Compound, Symmetry, Theory, Result
PrRu2Ge2, I4/mmm, r²SCAN+rVV10, "current spin polarization P (majority minus minority) 0.00 %; Fermi velocity (RMS average) 5.97 10⁵ m/s; ωp,min over all directions 3.67 eV; ρλ product 15.1 10⁻¹⁶ Ω m²; best-axis resistivity scaling figure of merit ρ0 × λ 9.8 10⁻¹⁶ Ω m²; ρλ figure of merit along the least favorable axis 20.7 10⁻¹⁶ Ω m²"
SbTe5, P2/m, r2SCAN meta-GGA, "current spin polarization P (majority minus minority) 0.00 %; ωp,min over all directions 2.16 eV; intraband plasma frequency maximised over crystal directions 8.20 eV; ρλ product 13.7 10⁻¹⁶ Ω m²; best-axis resistivity scaling figure of merit ρ0 × λ 8.9 10⁻¹⁶ Ω m²; ρλ figure of merit along the least favorable axis 105.9 10⁻¹⁶ Ω m²"